DFT results

Task: estimate the r2SCAN+rVV10 result for a Si atom (bonded to 3 H and N, and to Ru of the surface) of intact adsorbed SiH3(NEt2) on O-precovered Ru(0001) (0.25 ML, hcp sites, 2×2) (adsorbed at an areal density of 0.99/nm²) (remark: at best metastable, as a reacted form is lower).
Answer: d_min(Si–H) 1.48 Å, longest Si-H bond distance 1.62 Å, Si-N bond distance 1.70 Å, silicon–ruthenium bond distance to the surface 2.90 Å and perpendicular height above the outermost heavy atom of the adsorbate-free substrate 1.7 Å